Simulation summary

1. bare (110) face of tungsten, Mo(CO)6 adsorbed on a full inhibitor layer of butanal (bound by butanal → C4H7O* + ½ H2; 4.0 per nm²), surface cell area 1.48 nm²: optB88-vdW//r2SCAN+rVV10 (remark: not checked against measurements) energy change on adsorption of the intact molecule (negative if bound) -0.52 eV
2. SiOCH, modeled as methylated amorphous SiO2 with 2.8 Si-CH3 and 1.4 OH per nm², MoCl5 adsorbed on a full inhibitor layer of acetic acid (bound by AcOH + OH* → C2H3O2* + H2O; 0.7 per nm²), surface cell area 1.45 nm²: HSE06-D3(BJ)//r2SCAN+rVV10 (remark: not checked against measurements; one patch of a glass that a learned potential made; the slab may have a lower form) energy change on adsorption of the intact molecule (negative if bound) -0.66 eV
3. dissociation of adsorbed CHCC into adsorbed CCC and H on Mo(111): harmonic transition-state theory on optB88-vdW//rev-vdW-DF2 (remark: the same calculation in rev-vdW-DF2 missed its lab check on barriers) log10 of the forward rate constant in s⁻¹ at 200 °C -0.1, log10 of the forward rate constant in s⁻¹ at 300 °C 2.2, log10 of the forward rate constant in s⁻¹ at 400 °C 3.7, log10(k_rev/s⁻¹) at 300 °C, per site at unit coverages 6.0
4. gaseous Mo(CO)3(CNMe), name: tricarbonyl(methyl isocyanide)molybdenum: ωB97M-V//ωB97X-D3(BJ) cation relaxation energy (E_relaxed − E_neutral geometry) -0.32 eV, ΔE_relax (anion, neutral geometry → anion geometry) -0.26 eV
5. gas-phase reaction HCHO → HCO + H: r2SCAN+rVV10//PBE0-D3(BJ) (remark: not checked against measurements) Δ_rH(298 K) 351.6 kJ/mol
6. gaseous InCl2I, name: dichloroiodoindium: CCSD(T)//ωB97X-D3(BJ) (remark: not checked against measurements; probably a little low, as the bonds to iodine come out too short) vertical EA 1.13 eV, vertical detachment energy of the anion 3.30 eV
7. (0001)-oriented wurtzite Al0.67Sc0.33N between short-circuited nitrogen-terminated TiN(111) electrodes, 8 cation monolayers, alloy ordered with zigzag chains of the minor cation, misfit taken up by straining the rocksalt TiN, atomically abrupt interfaces, no domain walls, numbering starts at the interface with negative polarization charge: r2SCAN+rVV10 (remark: not checked against measurements; the electrode is strained by up to 5.6%) out-of-plane polar cation–anion displacement δ_z in cation plane 7 0.50 Å, out-of-plane polar cation–anion displacement δ_z in cation plane 8 0.56 Å
8. substitutional F on the O site in amorphous In-Ga-O (In:Ga = 2:1): DFT (r2SCAN) (remark: a learned potential made the glass; not checked against measurements; the sites that gave a value needn't be typical) site-to-site spread (1σ) in the reaction energy of filling V_O from ½F2 (empty q = 0, filled q = +1, E_F at the CBM) 0.27 eV, site-to-site spread (1σ) in the reaction energy of filling V_O from ½F2 (empty q = +2, filled q = +1, E_F at the CBM) 0.42 eV
9. amorphous 4:2:3 indium-gallium-zinc oxide, O atom (bonded to 2 In and 2 Zn at 1.95 to 2.51 Å), sample 1, generated by quenching, no defect introduced: DFT (r2SCAN) (remark: such values missed their lab check; a learned potential made the glass) NQCC C_Q for ¹⁷O -3.17 MHz, EFG asymmetry parameter η 0.36
10. rock-salt YAs [#225], structure optimized with r2SCAN: LAK + Boltzmann transport with a constant mean free path (remark: the same calculation in r2SCAN missed its lab check; the mean Hall coefficient's sign depends on the scattering that is assumed) ordinary low-field Hall coefficient R_H at 295 K (negative for electrons) -24.2 ×10⁻¹⁰ m³/C
11. L12 NbZn3 [Pm-3m]: RPBE (remark: not checked against measurements) EPC constant λ 0.180, transport EPC constant λ_tr 0.217, ω_log 17.5 meV
12. Ag_Ta substitutional defect in amorphous Ta4N5, site average: PBEsol on r2SCAN geometries (remark: not checked against measurements; a learned potential made the glass; only 1 site gave a value; sites were chosen for an easy hop of the host's atom) ΔE‡ for the hop into a neighboring Ta vacancy 1.23 eV
13. the reaction Ru(CH3)Cp(CO)2(g) + 7 O2(g) → Ru(s) + 8 CO2(g) + 4 H2(g): r2SCAN+rVV10//rev-vdW-DF2 (remark: this method missed its lab check, putting depositions too far uphill) reaction energy without zero-point or thermal corrections -27.98 eV, reaction free energy ΔG(T = 200 °C, p_i = 1 bar for each gas) -30.39 eV, reaction free energy ΔG(T = 300 °C, p_i = 1 bar for each gas) -30.79 eV, reaction free energy ΔG(T = 400 °C, p_i = 1 bar for each gas) -31.20 eV
14. hafnon (HfSiO4), Mn substituting for Hf, ground-state configuration in each charge state: DD-r2SCAN (remark: not checked against measurements) ε(-/2-) − E_v 3.58 eV, pressure coefficient of ε(-1/-2) − E_V 58 meV/GPa, linear pressure coefficient of E_CBM − ε(-1/-2) -34 meV/GPa
15. amorphous 2:1:1 indium-gallium-zinc oxide, Zn atom (neighbours O at 1.96, 1.97, 2.01 and 2.05 Å; nearest metal Ga at 2.91 Å; 2.12 Å from the defect) at an O vacancy (charge +2; the missing O was bonded to 2 In and 2 Zn; nearest metals Zn at 1.8 Å, Zn at 2.1 Å, In at 2.3 Å, In at 2.7 Å and Ga at 3.3 Å): LAK ΔSCF on r2SCAN geometries (remark: not checked against measurements; a learned potential made the glass; includes a lasting rearrangement of the glass; without the cell's charged background, about 0.2 eV higher per unit of positive charge) ΔBE(Zn 2p) relative to the Zn mean in the defect-free film 0.27 eV
16. reaction TaH(Cp)* → TaH* + (Cp)* on Si-terminated TaSi2(10-12): optB88-vdW//rev-vdW-DF2 (remark: the same calculation in rev-vdW-DF2 missed its lab check) energy barrier for the surface reaction from the adsorbed initial state 2.85 eV
17. amorphous 1:1:4 indium-gallium-zinc oxide, O atom (neighbours Ga at 1.87 Å (which has 4 O), Zn at 2.04 Å (4 O), In at 2.18 Å (5 O), Zn at 2.23 Å (5 O)), pristine, quenched model 3, 1 eV broadening, energies calibrated against the measured ZnO peak: r2SCAN with a full core hole (remark: such values missed their lab check; a learned potential made the glass) O K-edge absorption threshold (taken at a cross-section of 0.25 Mb) 532.31 eV, centre of gravity of the oxygen K-edge X-ray absorption spectrum over 528–548 eV 538.64 eV, position of the 1st of 4 absorption peaks at the O K edge 534.4 eV, position of the 2nd of 4 oxygen K-edge absorption peaks 536.3 eV, oxygen K-edge NEXAFS peak position (3rd peak out of 4) 541.6 eV, O K-edge XAS peak position (4th of 4 peaks) 545.2 eV
18. gas-phase dissociative ionization e⁻ + GaMe2(OPh) → GaMe(OPh) + CH3⁺ + 2 e⁻: ωB97M-V//ωB97X-D3(BJ) (remark: not checked against measurements) thermochemical threshold at 0 K 12.98 eV
19. second transition state in the aqueous cleavage of the Si-Si bond of SiH(OH)-SiH2 in the ring SiH(OH)(SiH2)3 (a cluster model of amorphous silicon) by OH⁻, 3 further explicit waters, etchant at 1 mol/L, associative path; at this point: Si-Si breaks: ωB97M-V/SMD//B3LYP-D4 Wiberg bond order (WBO) of the silicon–silicon bond to the leaving group 0.56, net atomic charge of the silicon centre from intrinsic atomic orbitals 1.01 e, q_IAO(leaving Si) -0.11 e
20. reaction Si2H6* → 2 SiH3* on Si-terminated C54-TiSi2(111) precovered with 3.7 N(CH3)2 per nm², supercell area of 1.36 nm²: harmonic transition-state theory on r2SCAN+rVV10//rev-vdW-DF2 (remark: the same calculation in rev-vdW-DF2 missed its lab check on clean surfaces' barriers; the layer rearranges into a higher form than its reference, and a lower one may exist) log10(k_rev/s⁻¹) at 300 °C, per site at unit coverages 5.7, log₁₀ of the reaction probability per gas-surface collision at 300 °C, without blocking by the layer -8.3
21. diamond (C), substitutional Mg dopant complexed with a substitutional O dopant, charge -2, atom: C with 3 C at 1.47 to 1.49 Å and 1 Mg at 1.85 Å, 1.8 Å from the defect: r2SCAN ΔSCF (remark: such values missed their lab check) C 1s core-level shift (CLS) referenced to the ideal bulk crystal -4.75 eV, initial-state contribution to the C 1s core-level shift relative to the perfect crystal -4.85 eV, final-state contribution to the C 1s core-level shift relative to the perfect crystal 0.10 eV
22. amorphous Al2O3 layer contacted on both sides by Pt(111), Pt atom (bonded to 1 O at 2.08 Å and 9 Pt at 2.72 to 2.98 Å; in the electrode's outer plane) in a stack: PBEsol ΔSCF on r2SCAN geometries (remark: atoms' shifts narrowly missed their lab check; one small model of the interface) shift in Pt 4f binding energy from its average over the electrode's interior platinum atoms 0.08 eV, initial-state Pt 4f binding-energy shift with respect to the average line position in the electrode interior -0.04 eV, final-state relaxation contribution to the Pt 4f binding-energy shift with respect to the average line inside the electrode 0.12 eV
23. aminated monoclinic HfO2(001), with 3.8 bridging NH2 and 3.8 bridging OH per nm², Br atom (bonded to Hf of the surface; accepting an H bond from N, accepting 2 H bonds from O) of reacted HBr (split into Br (on Hf) and H (on O)), coverage 0.95 per nm²: r2SCAN ΔSCF on r2SCAN+rVV10 geometries (remark: its lab check passed, but had no case like this; the surface is metastable, as it has a lower form; other products may be lower) bromine 3d5/2 ionisation energy referred to the adsorbate-free surface's vacuum level after calibration against a single measured line 72.84 eV
24. GeH3⁻ formation from Ta(GeH3)Cl4 by gas-phase DEA with loss of neutral TaCl4: B2GP-PLYP-D3(BJ)//ωB97X-D3(BJ) (remark: not checked against measurements) thermochemical threshold at 0 K 0.51 eV
25. gas-phase reaction NbMeF4 → NbF4 + Me: PBE0-D3(BJ) reactant Nb-C distance to the leaving group 2.125 Å, Σ(Wiberg-Mayer bond orders) to the leaving ligand 0.95, relaxed bond force constant k_relaxed for the bond that dissociates 220 N/m, Bader fragment charge of the leaving ligand before dissociation -0.30 e, vertical electronic dissociation energy (unrelaxed fragments) 316 kJ/mol
26. gaseous Sn(allyl)Me3⁻, doublet, anion of: (allyl)trimethyltin: ωB97X-D3(BJ) (remark: the ion is at best metastable) Hirshfeld charge of the tin atom 0.23 e, net Hirshfeld charge on the allyl ligand -0.43 e, least positive Hirshfeld group charge among the methyl ligands -0.30 e, most positive methyl ligand charge (Hirshfeld) -0.25 e, spin population (Hirshfeld) of the tin atom 0.45, Hirshfeld spin population on the allyl ligand 0.32
27. Ga–P bond oxidation in Ga(OH)2(H2O)-PH2 (GaP cluster model) by aqueous H2O2, 1 M etchant, +3 explicit H2O, multi-step oxidation: PBE0-D3(BJ)/SMD//B3LYP-D4 (remark: this method missed its lab check; the metal has fewer neighbors than in many solids, so may react far more easily than its film; the metal may hold too few waters; ωB97M-V's barriers on metals are below measured ones) overall free-energy barrier ΔG‡ (25 °C, largest climb from the reactants or any earlier minimum) 101.4 kJ/mol, log10 of the per-bond transition state theory rate in s⁻¹ at 25 °C in 1 M etchant -5.0
28. OH/NH-terminated β-Si3N4(0001) (6.0 OH/nm², 6.0 NH/nm²), etch step (*N)2(*NH)SiF + HF(g) + HF(g) → (*N)2SiF2···*NH2 + HF(g) (HF adding across the Si-N back bond (to *NH), with a second HF as the proton's relay), cell area 1.50 nm²: HSE06-D3(BJ)//r2SCAN+rVV10 (remark: one edge is a state of the slab's back; the surface is metastable, as it has a lower form) computed band gap of the thin slab before the reaction step, including surface states 4.99 eV, slab HOMO energy vs. vacuum before the reaction step -7.22 eV, lowest unoccupied level of the slab relative to the vacuum level before reaction -2.22 eV, computed electronic band gap of the thin slab model at the end of the step, including surface states, with any evolved gas removed 5.01 eV, highest occupied eigenvalue of the reacted slab, referenced to the vacuum level, with no gas-phase products present -6.82 eV, slab LUMO energy vs. vacuum after reaction, with any gas-phase product removed -1.80 eV
29. the gas-phase reaction Al(dmap)I2 → AlI2 + dmap, dmap: 1-dimethylamino-2-propoxide: CCSD(T)//PBE0-D3(BJ) (remark: not checked against measurements) Δ_rH(298 K) 600.3 kJ/mol
30. the gas-phase protolysis Al(CH3)2Cl + HI → Al(CH3)ClI + CH4: PBE0-D3(BJ)//ωB97X-D3(BJ) Δ_rH(298 K) -145.8 kJ/mol
31. gaseous SiEt, name: ethylsilicon: PBE0-D3(BJ)//ωB97X-D3(BJ) (remark: this method's mean absolute error is over its lab check's limit) adiabatic electron affinity (EA_a) 0.96 eV
32. Ti(NMe2)4 adsorbed on bare Ir(111), coverage 0.98 per nm², intact: r2SCAN+rVV10 (remark: this method missed its lab check) adsorption energy, defined as E(adsorbate/surface) − E(surface) − E(free adsorbate) -3.65 eV